Simulation summary

At the r2SCAN on r2SCAN+rVV10 geometries level, the reaction Si-O + HCl → Si-Cl + H-O of one molecule with one Si-O bond in porous low-k organosilicate glass (SiCOH) with two methyl groups per three Si atoms (simulated as Si27C18O45H54) (at one 1.63 Å bond in a bridge with Si–O–Si angle 151°, chosen for an energetically low product, nearest neighbours 3 O and 1 C for the attacked Si and 2 Si for the leaving O) (remark: not checked against measurements; the glass is a bond-switching model) shows an insertion energy of the intact molecule from the gas phase to a site beside the bond in the empty glass of -0.20 eV.
According to r2SCAN+rVV10, the reaction Si-N + NH3 → Si-NH2 + H-N of one molecule with one Si-N bond in hydrogenated amorphous silicon carbonitride (SiCN:H) with 39% H (modelled as Si36N22C28H54) (at one 1.77 Å bond picked for a low transition state, with the attacked Si bonded to 2 N and 2 C, and the leaving N to 1 H and 2 Si at angles of 116° and 118° to the bond) (remark: not checked against measurements; the glass is a bond-switching model) has an insertion energy of the intact molecule from the gas phase to a site beside the bond in the empty glass of -0.45 eV.
At the r2SCAN on r2SCAN+rVV10 geometries level, the reaction Si-H + H2O → Si-OH + H2 of one molecule with one Si-H bond in hydrogenated a-Si containing 10 atomic percent hydrogen (represented by H12Si108) (at one 1.5 Å bond picked for a low transition state, with the attacked Si bonded to H at 1.50, Si at 2.32, Si at 2.37 and Si at 2.38 Å, and the leaving H to 1 Si) (remark: not checked against measurements; a learned potential made the glass; other bonds change too; some cells of the glass have a lower form) shows an insertion energy of the intact molecule from the gas phase to a site beside the bond in the empty glass of -0.35 eV.
According to rev-vdW-DF2 on r2SCAN+rVV10 geometries, the reaction Si-O + NH3 → Si-NH2 + H-O of one molecule with one Si-O bond in BPSG with an atomic ratio B:P:Si = 3:2:14 (modeled as Si28B6P4O75) (attack at the Si of one SiO4 unit, 1.64 Å bond taken as typical, leaving O shared by 2 Si with a bridging angle of 128°) (remark: not checked against measurements; the glass is a bond-switching model; other bonds change too) has an insertion energy of the intact molecule from the gas phase to a site beside the bond in the empty glass of -0.98 eV.
At the r2SCAN+rVV10 level, the reaction Si-O + NH3 → Si-NH2 + H-O of one molecule with one Si-O bond in amorphous SiO2 (at one 1.61 Å bond picked as typical, with the attacked Si bonded to 4 O, and the leaving O to 2 Si at an angle of 158° to the bond) (remark: not checked against measurements; a learned potential made the glass; other bonds change too) shows an insertion energy of the intact molecule from the gas phase to a site beside the bond in the empty glass of -0.64 eV.
At the r2SCAN on r2SCAN+rVV10 geometries level, the reaction P=O + H2O → P(OH)-OH of one molecule with one P=O bond in phosphosilicate glass with one P to eight Si (modelled as Si32P4O74) (at one 1.45 Å bond picked for a low transition state and for a low product, with the attacked P bonded to 4 O, and the double bond's O to 1 P) (remark: not checked against measurements; the glass is a bond-switching model) shows an insertion energy of the intact molecule from the gas phase to a site beside the bond in the empty glass of -0.17 eV.
At the rev-vdW-DF2 on r2SCAN+rVV10 geometries level, the reaction Si-C + NH3 → Si-NH2 + H-C of one molecule with one Si-C bond in amorphous silicon oxycarbide with 9% C and no H (modelled as Si42C10O64) (at one 1.96 Å bond picked for a low product, with the attacked Si bonded to 3 O and 1 C, and the leaving C to 4 Si at angles of 105°, 106° and 127° to the bond) (remark: not checked against measurements; the glass is a bond-switching model; other bonds change too) shows an insertion energy of the intact molecule from the gas phase to a site beside the bond in the empty glass of -0.50 eV.
At the rev-vdW-DF2 on r2SCAN+rVV10 geometries level, the reaction Si-H + H2 → Si-H + H2 of one molecule with one Si-H bond in hydrogenated amorphous silicon-carbon alloy (a-SiC:H) with 42 at.% H (model composition Si40C44H60) (at one typical bond of length 1.48 Å, where the Si under attack is bound to H at 1.48 Å and three C at 1.84, 1.88 and 1.95 Å, and the departing H to 1 Si) (remark: not checked against measurements; the glass is a bond-switching model) shows an insertion energy of the intact molecule from the gas phase to a site beside the bond in the empty glass of 0.11 eV.
At the PBE0-D3(BJ) on r2SCAN+rVV10 geometries level, the reaction Si-F + H2 → Si-H + HF of one molecule with one Si-F bond in 7 at.% F-doped silica glass (SiOF) modeled as Si36F8O68 (for a single 1.59 Å bond chosen for its low-energy transition state, bond lengths at the attacked atom Si–F 1.59 Å and Si–O 1.61, 1.61 and 1.61 Å, departing F bound to 1 Si) (remark: not checked against measurements; the glass is a bond-switching model) shows an insertion energy of the intact molecule from the gas phase to a site beside the bond in the empty glass of -0.13 eV.
According to rev-vdW-DF2 on r2SCAN+rVV10 geometries, the reaction Si-O + NH3 → Si-NH2 + H-O of one molecule with one Si-O bond in vitreous Si2N2O (one representative site, d(Si–O) = 1.64 Å, ∠Si–O–Si = 114°, attacked Si bound to 1 O + 3 N, leaving O to 2 Si) (remark: not checked against measurements; a learned potential made the glass; other bonds change too) has an insertion energy of the intact molecule from the gas phase to a site beside the bond in the empty glass of 0.45 eV.
According to r2SCAN on r2SCAN+rVV10 geometries, the reaction Si-O + H2O → Si-OH + H-O of one molecule with one Si-O bond in vitreous Na2Si2O5 (one reaction site chosen for a low transition state: 1.57 Å bond, attacked Si 4-fold coordinated by O, leaving O linked to 1 Si and 3 Na, making angles of 119°, 119° and 120° with the bond) (remark: not checked against measurements; a learned potential made the glass; other bonds change too; the search is unsure in glasses with a metal) has an insertion energy of the intact molecule from the gas phase to a site beside the bond in the empty glass of -0.98 eV.
According to PBE0-D3(BJ) on r2SCAN+rVV10 geometries, the reaction Si-OH + H2O → Si-OH + H2O of one molecule with one Si-OH bond in amorphous SiO2 with one OH group to six Si (modelled as Si36O75H6) (at one 1.61 Å bond picked as typical, with the attacked Si bonded to 4 O, and the leaving O to 1 H and 1 Si at an angle of 127° to the bond) (remark: not checked against measurements; the glass is a bond-switching model) has an insertion energy of the intact molecule from the gas phase to a site beside the bond in the empty glass of -0.48 eV.